First-principles data

At the DFT (PBEsol) level, site-exchange disorder in Ni₂Al₃ (P3̄m1) (long-range order parameter 0.00, where 1 is ordered and 0 random) (remark: the lattice partly rebuilt itself on relaxing; a cell changed shape, which a film might not allow) shows a typical dNN(Ni–Ni) of 2.49 angstrom, a typical shortest Ni–Al distance for each Ni atom of 2.36 angstrom and a typical dNN(Al–Al) of 2.65 angstrom.